At the r²SCAN + T-matrix level, Mn on Si's site in 3C-SiC [F-43m] (neutral, 3 unpaired electrons) (remark: not checked against measurements; leaves out scattering by the defect's spin or reorientation; rough, as its electronic state depends on the k-points; rough, as an atom is too loosely held to be harmonic; sensitive to a small gap between the defect's levels) shows a lowest resonant phonon-scattering frequency (sharp or broad, from the scattering phase shifts) of 1.3 THz.